Computed values

Compound & Symmetry & Case & Method & Result \\
\hline
WO$_{2}$(SeO$_{3}$) & #11 & - & r²SCAN+D4 & mean atomic volume 13.9 A^3/atom \\
Sr$_{4}$Bi$_{3}$ & #220 & - & r²SCAN+rVV10 & magnetization M 0.00 μ_B/atom \\
Cs$_{2}$Ag$_{2}$Cu$_{2}$TaVTe$_{8}$ & #4 & - & Slack's formula on r²SCAN+rVV10's elastic constants & lattice thermal conductivity estimated with the Slack equation at 300 K 0.3 W/(m K) \\
Pb4Re6O19 & I23 & - & a learned potential, quasi-harmonic to first order, on a structure that the potential relaxed and DFT didn't & coefficient of linear thermal expansion parallel to c at 300 K (machine learning force field) 7.1 ×10⁻⁶ K⁻¹ \\
Cu$_{2}$MgGeTe$_{4}$ & #121 & - & r²SCAN+rVV10 & crystal density 5.44 g/cm^3; formation energy with respect to competing phases 31 meV atom⁻¹; atomization energy per atom 3.33 eV atom⁻¹ \\
Ba6Sn2OS & P21/c & - & HSE06 & calculated band gap 0.80 eV \\
Cu$_{2}$VTe$_{2}$ & #122 & - & HSE06+D3 & crystal density 6.93 g/cm^3; formation energy with respect to competing phases 123 meV atom⁻¹ \\
RbIn$_{5}$Te$_{8}$ & #119 & temperature: 600, bands: hse06, carriers: holes, doping: 19 & perturbation theory (r²SCAN) & electronic relative permittivity ε$_{el}$ provided to AMSET 7.7 \\